GaP2Sb in P3m1, under 6 GPa pressure
functional: DFT-PBE
electronic density of states near the Fermi level (within about 0.2 eV): 0.215 states/eV per atom
average band velocity magnitude at EF: 5.332 10⁵ m/s

copper(II) oxide in P4_2/mmc
functional: DFT-r2SCAN
electronic density of states near the Fermi level (within about 0.2 eV): 0.534 states/eV per atom
average band velocity magnitude at EF: 3.096 10⁵ m/s

C3NTi4 in R-3m, -0.75% biaxial strain parallel to (0001)
functional: DFT-PBE
electronic density of states near the Fermi level (within about 0.2 eV): 0.214 states/eV per atom
strain energy: 2.189 meV/atom
mean in-plane stress (negative in compression): -4.480 GPa

CS2Ti2 in I4/mmm, [110], [001] shear strain component = +2.25%
functional: DFT (LDA)
electronic density of states near the Fermi level (within about 0.2 eV): 0.330 states/eV per atom

Ga2GeTe4 in I-4m2
functional: DFT-r2SCAN
electronic density of states near the Fermi level (within about 0.2 eV): 0.532 states/eV per atom

GeSi3Ti4 in P2/m
functional: rSCAN
electronic density of states near the Fermi level (within about 0.2 eV): 0.477 states/eV per atom

lithium nickel aluminum oxide (Li2NiAlO4) in C2/m, -1.5% biaxial strain parallel to (001)
functional: DFT-PBE
electronic density of states near the Fermi level (within about 0.2 eV): 0.288 states/eV per atom
spin polarization near the Fermi level: 100 %
largest local spin magnetic moment μ_spin: 0.776 μB

vanadia in I4/mmm, same cell size and shape as Ta2O5
functional: AM05
electronic density of states near the Fermi level (within about 0.2 eV): 0.401 states/eV per atom

Hf2Se3Te3Ti, 2D form, in-plane εxx = εyy = +0.5%
functional: DFT-PBEsol
electronic density of states near the Fermi level (within about 0.2 eV): 0.253 states/eV per atom

ClCoMgP in I-4m2
functional: DFT-PBE
remark: not the ground state; doubtful
electronic density of states near the Fermi level (within about 0.2 eV): 0.452 states/eV per atom
spin polarization near the Fermi level: -11.15 %

Pb3ZnTe4 in Cmmm, on the lattice of Cd3ZnTe4
functional: WC
electronic density of states near the Fermi level (within about 0.2 eV): 0.104 states/eV per atom

platinum gallium antimonide (Pt3Ga2Sb2) in C2/m
functional: DFT-PBE
electronic density of states near the Fermi level (within about 0.2 eV): 0.361 states/eV per atom

cobalt manganese sulfide (Co3Mn2S2) in R-3m, -4.5% biaxial strain parallel to (0001)
functional: WC
electronic density of states near the Fermi level (within about 0.2 eV): 0.754 states/eV per atom
spin polarization near the Fermi level: 72.87 %
largest local spin magnetic moment μ_spin: 3.483 μB

NdMnO3 in Pm-3m
functional: WC
remark: not the ground state
electronic density of states near the Fermi level (within about 0.2 eV): 1.608 states/eV per atom
spin polarization near the Fermi level: 85.06 %
largest local spin magnetic moment μ_spin: 3.213 μB
experiment: NdMnO3 (orthorhombic perovskite, Pnma): ordered moment = 4.1 μB (for Mn, 2 K, A-type antiferromagnetic Mn order, neutron powder diffraction)

niobium molybdenum nitride (NbMoN2) in P-3m1, -1% biaxial strain parallel to (10-10)
functional: DFT-PBEsol
electronic density of states near the Fermi level (within about 0.2 eV): 0.376 states/eV per atom
average band velocity magnitude at EF: 6.180 10⁵ m/s
strain energy: 4.891 meV/atom
mean in-plane stress (negative in compression): -7.431 GPa

PtNiSi2 in P4mm, +3% uniaxial strain along [100], other dimensions held
functional: DFT (LDA)
electronic density of states near the Fermi level (within about 0.2 eV): 0.275 states/eV per atom
average band velocity magnitude at EF: 5.526 10⁵ m/s

Ru5Pt3 intermetallic in P-6m2, under biaxial strain of +2% in the (0001) plane, other dimensions fixed
functional: vdW-DF-C09
electronic density of states near the Fermi level (within about 0.2 eV): 1.193 states/eV per atom

1T-tantalum(IV) sulfide in P-3m1
functional: r2SCAN+rVV10
electronic density of states near the Fermi level (within about 0.2 eV): 0.449 states/eV per atom
average band velocity magnitude at EF: 5.795 10⁵ m/s

AuCoGeSi in Pmn2_1, under biaxial strain of -3.6% in the (010) plane, other dimensions fixed
functional: rev-vdW-DF2
electronic density of states near the Fermi level (within about 0.2 eV): 0.334 states/eV per atom

CoCuAl2 intermetallic in P4/mmm, under 2 GPa pressure
functional: DFT-PBE
electronic density of states near the Fermi level (within about 0.2 eV): 0.366 states/eV per atom
spin polarization near the Fermi level: 1.91 %
largest local spin magnetic moment μ_spin: 0.511 μB

CsCl-type GaNi
functional: revPBE
electronic density of states near the Fermi level (within about 0.2 eV): 0.450 states/eV per atom
average band velocity magnitude at EF: 7.071 10⁵ m/s
free-carrier plasma energy averaged over all directions: 7.007 eV
ρ × λ (directional average): 7.356 10⁻¹⁶ Ω m²

PdSeTe in C2/m, -0.75% strain applied along the [010] axis
functional: DFT-PBE
electronic density of states near the Fermi level (within about 0.2 eV): 0.461 states/eV per atom
strain energy: 0.300 meV/atom
uniaxial tensile stress (negative in compression): -0.550 GPa

Co2NiCu2 intermetallic in P3m1, +1.5% strain applied along the [0001] axis
functional: WC
electronic density of states near the Fermi level (within about 0.2 eV): 0.841 states/eV per atom
spin polarization near the Fermi level: -60.07 %
largest local spin magnetic moment μ_spin: 1.676 μB

NiCu2Li intermetallic in P4/mmm
functional: DFT-r2SCAN
electronic density of states near the Fermi level (within about 0.2 eV): 0.472 states/eV per atom
average band velocity magnitude at EF: 5.039 10⁵ m/s